First-principles data

r2SCAN gives the (110) surface of Zr4MnCu (P4/mcc) a work function of 3.34 eV.
r2SCAN gives YPd2Al (#225) an energy of formation of -0.86 eV/atom.
r2SCAN gives KAg3F6 (Cmmm) a net moment of 0.00 μB/atom.
a device simulation on DFT inputs predicts that K2SiAs2 (#72) (light: lamp, lifetime: 1, gap: HSE06, bands: semilocal, electron mobility: 500, hole mobility: 500) (remark: with an input set by hand) has a mobility of electrons in the cell of 500.0 cm²/(V s) and a mobility of holes in the cell of 500.0 cm²/(V s).
r2SCAN gives MgTiN2 (#166) an energy of formation of -1.56 eV/atom.
r2SCAN gives YFe4Si2 (#58) a largest atomic moment of 2.58 μB, a magnetisation of 1.07 T, a size of the spin polarisation at Fermi level of 24 % and a lead of parallel spins over the best other order of 8 meV per magnetic atom.
r2SCAN+rVV10 gives BaSrSiS4 (#11) a shear modulus of 18 GPa and a Young's modulus of 48 GPa.
r2SCAN predicts that a (101) slab of Rh2InSi (#59) has a surface energy of 1.41 J/m2.
diffusion Monte Carlo on cohesion (with LDA's fixed nodes) gives Li4ScF7 (P-1) a cohesive energy by diffusion Monte Carlo of 4.859 eV per atom.
r2SCAN predicts that CuAlTeS (#24) has a net moment of 0.00 μB/atom.
r2SCAN+rVV10 gives the (11-20) surface of CuNbF6 (R-3) a surface energy of 0.33 J/m2.
r2SCAN predicts that a (110) slab of Cs2P3 (#69) has a surface energy of 0.16 J/m2.
HSE06 gives La11Mg9Ag4 (#65) a computed band gap of 0.00 eV.
r2SCAN predicts that V2MnSi6 (#21) (remark: the magnetic order is undecided) has a net moment of 0.11 μB/atom.
r2SCAN gives SrNb4O6 (P4/mmm) a volume of 12.8 Å³/atom.
r2SCAN+U gives Na3Mn2SbO6 (#12) a computed least direct gap of 1.81 eV.
HSE06 predicts that ZrV3O9 (#9) has a volume of 17.1 Å³/atom.
G0W0@r2SCAN (with r2SCAN's spin-orbit coupling added) predicts that RbAuTe (#51) has a computed least direct gap by G0W0 with spin-orbit coupling of 2.00 eV and a computed excess of the least direct gap over the band gap by G0W0 with spin-orbit coupling of 0.13 eV.
r2SCAN gives Ti8C3N2 (C2/m) a bulk modulus of 181 GPa.
r2SCAN predicts that Ce2Cu2Hg (#65) (remark: the magnetic order is undecided) has a largest atomic moment of 1.03 μB, a magnetisation of 0.25 T, a size of the spin polarisation at Fermi level of 30 % and a lead of parallel spins over the best other order of 2 meV per magnetic atom.
r2SCAN predicts that HfSi2O6 (C2/c) has a computed least direct gap of 6.29 eV.
PBEsol predicts that Y3FeAl3Si2 (P-62m) has a bulk modulus of 100 GPa.
HSE06 with spin-orbit coupling gives Pt2TlBi (#187) a computed band gap of 0.00 eV.
r2SCAN+rVV10 gives InSiAs (#44) a net moment of 0.00 μB/atom.